Simulation summary

HISS run on Ni3AuSn2 (#164) finished: V/N = 14 Å3/atom